Ta3N5 with an amorphous structure, reaction Ta-N + NH3 → Ta-NH2 + H-N of one molecule with one Ta-N bond, at one 1.97 Å bond picked for a low transition state, with the attacked Ta bonded to 5 N, and the leaving N to 3 Ta at angles of 100° and 135° to the bond, with the molecule beside it, before it reacts / r2SCAN+rVV10 (remark: a learned potential made the glass; other bonds change too) / leaving-group distance d(Ta–N_lg) at the attacked Ta: 1.99 Å / Ta–N distance (attacked atom to the molecule's N): 3.10 Å / distance between the attacking molecule's nitrogen and the transferring hydrogen: 1.03 Å / d(N_leaving–H_transferred): 1.84 Å